Computed values

Q: What does PBE0-D3(BJ) give for the gas-phase reaction Al(iPr)3 → Al(iPr)2 + iPr?
A: The Al-C bond length to the leaving ligand in the reactant is 1.978 Å, the sum of Wiberg-Mayer bond orders to the leaving ligand is 0.79, the relaxed bond stiffness (inverse compliance) of the bond being cleaved is 207 N/m, the atoms-in-molecules (AIM) charge on the leaving ligand in the reactant is -0.75 e and the De to unrelaxed fragments is 332 kJ mol⁻¹.

Task: estimate the B2GP-PLYP-D3(BJ)//ωB97X-D3(BJ) result for the gas-phase dissociative ionization e⁻ + GaMe2(NEt2) → GaMe(NEt2)⁺ + CH3 + 2 e⁻ (remark: not checked against measurements).
Answer: Eth (thermochemical, 0 K) 8.86 eV

Task: estimate the r2SCAN result for Lu-substituted polar orthorhombic HfO2 with Lu on 6.25% of cation sites and 1.56% of the O sites vacant to compensate it (zero external stress, random alloy modelled by one Hf30Lu2O63 SQS) (remark: not checked against measurements).
Answer: lattice parameter a 5.255 Å, unit-cell dimension along the b axis 5.041 Å and c-axis lattice constant 5.083 Å

Q: What does rev-vdW-DF2 give for the transition state for diffusion of N into the Si-terminated MnP-type RhSi(011) surface (axes b < a < c, 1.3 N atoms/nm², between its most stable site on the surface and that up to 2.15 Å deep)?
A: The z(N) − z(top atoms of clean surface) is -0.95 Å, the distance from the nitrogen atom to its nearest silicon neighbor is 1.71 Å, the distance from the nitrogen atom to its nearest rhodium neighbor is 2.07 Å and the q_Bader(N) is -1.89 e.

Task: estimate the optB88-vdW//rev-vdW-DF2 result for the reaction Ta(N(CH3)2)* → Ta(CH3NCH2)* + H* on Al-terminated Al3Ta(110) (remark: this method puts whole depositions too far uphill).
Answer: reaction energy relative to isolated adsorbed species, without coadsorbate interactions 0.26 eV

Task: estimate the rev-vdW-DF2 result for the surface reaction Ni(CO)3(a) → Ni(CO)2(a) + CO(a) over Ni-terminated Ni2Si(100) (δ phase, axes b < a < c).
Answer: transition-state Ni–C bond length for the bond being broken 3.56 Å, abs(ν_imag) at the TS, rigid slab 114 cm-1, Bader charge on the adsorbate in the transition state (net) -0.52 e and ZPVE correction to the forward barrier height -0.01 eV

Q: What does RPBE give for Ru at the coincidence-site-lattice (CSL) interface of Cu(111) and trigonal Ta2N(0001) with Ta termination (1 solute per 0.72 nm², 13:9 surface unit cell match, twist angle 13.9°, Ta2N strain -1.2% and -1.2%) (remark: not checked against measurements; an idealized interface, with no sites tried inside the Ta2N)?
A: The segregation energy at the preferred site with respect to the substitutional position in bulk Cu (negative = exothermic) is -0.75 eV.

Q: What does ωB97X-D3(BJ) give for the transition state of the gas-phase reaction Al(CH3CH(CH3)O)(CH3)2 + SiH(OSiH3)3 → Al(Si(OSiH3)3)(CH3)2 + CH3CH(CH3)OH (singlet path, step 2 of 2; second reactant: a molecular model of a hydride; surface modeled: silica) (remark: another of the model's groups binds in the highest saddle, which may lie too low)?
A: The r(Al–O) of the scissile bond is 2.00 Å, the Al-O Mayer bond order (bond broken by the reaction) is 0.48, the r(H–Si) of the scissile bond is 2.51 Å, the H-Si Mayer bond order (bond broken by the reaction) is 0.15, the distance between the Al and Si atoms that become bonded in the reaction is 2.66 Å and the Al-Si Mayer bond order (bond formed by the reaction) is 0.34.

Task: estimate the harmonic transition-state theory on optB88-vdW//rev-vdW-DF2 result for Mo(C2H4)Cl4(a) → MoCl4(a) + C2H4(a) on the molybdenum (110) surface (remark: the same calculation in rev-vdW-DF2 missed its lab check on barriers; no saddle was found on the path).
Answer: lg(k_fwd/s⁻¹) at 200 °C 9.1, lg(k_fwd/s⁻¹) at 300 °C 10.5, lg(k_fwd/s⁻¹) at 400 °C 11.4 and base-10 logarithm of the per-site reverse rate constant in s⁻¹ at 300 °C and unit coverages 1.9

Task: estimate the HSE06 at r2SCAN's lattice result for a complex of a nitrogen substitutional on oxygen and a hydrogen interstitial defect in monoclinic hafnium(IV) oxide (charge 0, at a 3-fold site of O, C1 symmetry, local vibrational mode: the 2nd highest of 2, a bend or wag of H across its bond to N).
Answer: wave number within the harmonic approximation 933 cm-1

Q: What does ωB97M-V//ωB97X-D3(BJ) give for the gas-phase reaction TiCl3Br⁻ → TiCl3 + Br⁻ (remark: not checked against measurements; unsure, as CCSD(T) disagrees)?
A: The E_diss at 0 K is 2.77 eV.

Task: estimate the PBEsol result for O-site co-substituted SrTiO3 perovskite (1 N + 1 F, 4-f.u. cell) (0 K clamped monodomain response, lowest-energy atomic arrangement found, zero-stress geometry in P1, axes apc ≤ bpc ≤ cpc) (remark: the same calculation in r2SCAN+rVV10 missed its lab check; functionals give different space groups; the cell is polar, so this may be a frozen ferroelectric's response; omits the quantum motion that keeps real SrTiO3 non-polar).
Answer: εr along b between E = −1 and +1 MV/cm 120, polarization change ΔP along b under a field of 1 MV/cm applied in the stiffer sense 10.55 μC/cm², energy-storage density W at E = 1 MV/cm (E ∥ b, stiffer polarity) 5.06 J/cm³, field-induced polarization at 1 MV/cm along b in the softer sense 10.58 μC/cm² and volumetric capacitive energy density at 1 MV cm⁻¹ along b, for the field sign giving the larger induced polarization 5.08 J/cm³

Task: estimate the HSE06 result for a complex of a carbon-on-silicon antisite defect and a fluorine substitutional on carbon in 4H-carborundum (charge-state-specific ground-state geometry) (remark: not checked against measurements).
Answer: (+2/+1) charge transition level above the VBM at -1.5% hydrostatic volume change 1.726 eV, (+2/+1) charge transition level above the VBM at +1.5% hydrostatic volume change 1.684 eV, (+2/+1) charge transition level above the VBM at +2% biaxial strain in the (001) plane 1.482 eV, defect level E(+2/+1) − Ev in the most stable orientation, uniaxially stressed along [100] to -1% strain 1.701 eV and defect level E(+2/+1) − Ev in the most stable orientation, uniaxially stressed along [100] to +1% strain 1.674 eV

Q: What does ωB97X-D3(BJ) give for gaseous Fe(acac)⁺ (quintet, cation of: (acetylacetonato)iron)?
A: The ZPE is 3.082 eV.

Q: What does PBE0-D3(BJ) give for the gas-phase reaction Si(CH2SiMe3)(OMe)3 → Si(OMe)3 + CH2SiMe3?
A: The Si-C bond length to the leaving ligand in the reactant is 1.842 Å, the sum of Wiberg-Mayer bond orders to the leaving ligand is 0.83, the relaxed bond stiffness (inverse compliance) of the bond being cleaved is 306 N/m, the atoms-in-molecules (AIM) charge on the leaving ligand in the reactant is -0.69 e and the De to unrelaxed fragments is 455 kJ mol⁻¹.

Task: estimate the HSE06+D3(BJ)//r2SCAN+rVV10 result for a 2-atom Au cluster on α-cristobalite SiO2(101) at 4.9 F nm⁻² (no reaction with the surface) (remark: the same calculation in r2SCAN+rVV10 missed its lab check).
Answer: energy of the heaped or upright form less the flat-lying form -0.06 eV

Q: What does a collision-limit estimate on r2SCAN-D4//PBE0-D3(BJ) give for the gas-phase reaction SnCl3(hfac) → SnCl3 + hfac (hfac: hexafluoroacetylacetonato) (remark: not checked against measurements)?
A: The log10 of the upper limit to the high-pressure-limit rate constant (s⁻¹) at 200 °C is -10.8, the log10 of the upper limit to the high-pressure-limit rate constant (s⁻¹) at 300 °C is -5.2 and the log10 of the upper limit to the high-pressure-limit rate constant (s⁻¹) at 400 °C is -1.4.

Task: estimate the optB88-vdW//r2SCAN+rVV10 result for butanethiol adsorbed on (0001) surface of β-Si3N4 with 6.0 OH and 6.0 NH groups per square nanometre (slab cell with a surface area of 1.50 nm²) (remark: not checked against measurements; the slab has a lower form).
Answer: molecular ΔE_ads (negative for binding) -0.71 eV

Task: estimate the r2SCAN+rVV10 result for h-BN-like Al0.67Sc0.33N with 16.7% La substitution on the cation sublattice, layers constrained to be planar (epitaxially strained to the (0001) plane of the wurtzite phase at -1% biaxial strain, single Al24Sc16La8N48 SQS).
Answer: volume/cation 24.37 Å^3, axial ratio c/a 1.454 and average in-plane stress (positive = tensile, negative = compressive) -15.6 GPa

Task: estimate the HSE06 on r2SCAN+rVV10 geometries result for layered h-AlN (constrained flat) with 16.7% Sc on the cation sublattice and the dopants restricted to every other c-plane (fully relaxed Al40Sc8N48 supercell) (remark: this method missed its lab check).
Answer: calculated E_gap (counting any defect levels) 3.82 eV

Task: estimate the ωB97M-V/SMD//B3LYP-D4 result for the aqueous cleavage of the Al-Sb bond of Al(OH)2(H2O)-SbH2 (a cluster model of AlSb) by water (3 further explicit waters, in pure water, hydrolysis) (remark: this method missed its lab check; includes the metal's uptake of water; the metal may hold too few waters).
Answer: Gibbs energy change ΔG for forming the prereaction complex from the separated reactants at 25 °C -10.2 kJ mol⁻¹, Gibbs energy of the first transition state relative to the separated reactants (Al-Sb breaks, 25 °C) 9.3 kJ/mol, Gibbs energy of the intermediate relative to the separated reactants (with the bond broken and no new group other than water on the metal, 25 °C) 1.4 kJ/mol, Gibbs free energy change from the isolated reactants to the second transition state (hydrogen transfer) at 25 °C 7.1 kJ mol⁻¹ and G(product complex) − G(separated reactants) at 25 °C -76.3 kJ mol⁻¹

Task: estimate the PBE0-D3(BJ)//ωB97X-D3(BJ) result for the gas-phase dissociative ionization e⁻ + AcOMe → CH3CO⁺ + OCH3 + 2 e⁻ (parent molecule: methyl acetate).
Answer: Eth (thermochemical, 0 K) 11.16 eV

Task: estimate the RPBE//r2SCAN+rVV10 result for the etch step *AlF2 + *O + HF(g) + H2O(g) → *AlF2-F + *O-H + H2O(g) (HF splitting its H-F bond over AlF2 and O, with H2O as the proton's relay) on amorphous Al2O3 surface with 7.2 fluorine atoms per square nanometer (site with one Al initially bonded to two F (1.65, 1.72 Å) and two O (1.79, 1.82 Å), cell area 1.11 nm²) (remark: not checked against measurements; a higher saddle may lie on the way; one patch of a glass that a learned potential made; one site of one small amorphous model; other bonds change too; the barrier may be largely the molecule's release from another site; the saddle covers only a later part of the step; the saddle covers only part of the step; the surface is metastable, as it has a lower form).
Answer: reverse barrier from an intermediate 0.41 eV

Task: estimate the optB88-vdW//rev-vdW-DF2 result for an adlayer of atomic P on Al-terminated θ-CuAl2(001) (1.46 nm² cell) (remark: not checked against measurements).
Answer: E_form per adsorbate (mean, 0.7 nm⁻², reference states PH3(g), H2(g)) -1.52 eV